With WC, we obtain for a (110)-oriented PtScSn surface (space group F$\bar{4}$3m, No. 216) (11.2 Å film) an electronic density of states near the Fermi level (within about 0.2 eV) of 0.708 states/eV per atom.

With WC, we obtain for CoCu$_5$Ni$_4$ (space group C2/m, No. 12) an electronic density of states near the Fermi level (within about 0.2 eV) of 1.020 states/eV per atom, a spin polarization near E$_F$ of -63.74 % and a maximum spin magnetic moment on a single atom of 1.703 μB.

Calculations on a (10$\bar{1}$0)-oriented Co$_2$Ga$_3$Ti$_3$ surface (space group P$\bar{6}$2m, No. 189) (22.8 Å film) with LDA yield an electronic density of states near the Fermi level (within about 0.2 eV) of 0.673 states/eV per atom.

With rVV10, we obtain for a sheet of Nb2WS4Se2 (space group Cm) (1 layer) an electronic density of states near the Fermi level (within about 0.2 eV) of 0.716 states/eV per atom.

Calculations on TaRh5Ga4 (space group P4/mmm) with HSEsol yield an electronic density of states near the Fermi level (within about 0.2 eV) of 0.233 states/eV per atom.

Calculations on the (010) surface of SrCuZn2Ga (space group Imm2) (8.5 Å film) with PBEsol yield an electronic density of states near the Fermi level (within about 0.2 eV) of 0.669 states/eV per atom.

Calculations on the (001) surface of Ta2WMo8 (space group C2/m) (13.6 Å film) with r²SCAN+SOC yield an electronic density of states near the Fermi level (within about 0.2 eV) of 0.747 states/eV per atom.

With MS1, we obtain for a (110)-oriented AlTi$_2$Zn surface (space group P4/mmm, No. 123) (9.9 Å film) an electronic density of states near the Fermi level (within about 0.2 eV) of 1.121 states/eV per atom.

With HSE06, we obtain for a (100)-oriented PtTa$_8$ surface (space group I4/mmm, No. 139) (14.4 Å film) an electronic density of states near the Fermi level (within about 0.2 eV) of 0.676 states/eV per atom.

With r²SCAN-L, we obtain for NbRu$_2$Ta$_2$W (space group Cmmm, No. 65) an electronic density of states near the Fermi level (within about 0.2 eV) of 0.717 states/eV per atom.

With HSE06, we obtain for the (110) surface of Co2Pt3Cu (space group P4/mmm) (7.6 Å film) an electronic density of states near the Fermi level (within about 0.2 eV) of 0.339 states/eV per atom, a spin polarization near E$_F$ of -7.64 % and a maximum spin magnetic moment on a single atom of 2.535 μB.

With optB88-vdW, we obtain for Ag$_2$BaSb$_2$ (space group P4/nmm, No. 129) an electronic density of states near the Fermi level (within about 0.2 eV) of 0.343 states/eV per atom.

Calculations on a (100)-oriented CaGePdZn$_2$ surface (space group Imm2, No. 44) (4.1 Å film) with PBEsol (remark: doubtful) yield an electronic density of states near the Fermi level (within about 0.2 eV) of 0.591 states/eV per atom.

With PBEsol, we obtain for the (11-20) surface of TiV3C2P2 (space group P3m1) (6.1 Å film) an electronic density of states near the Fermi level (within about 0.2 eV) of 0.706 states/eV per atom.

Calculations on the (010) surface of NiAgCu2Al6 (space group Cm) (6.2 Å film) with HSE06 (remark: doubtful) yield an electronic density of states near the Fermi level (within about 0.2 eV) of 0.261 states/eV per atom.

Calculations on NbGe2 (space group P6422) with r²SCAN+SOC yield an electronic density of states near the Fermi level (within about 0.2 eV) of 0.382 states/eV per atom.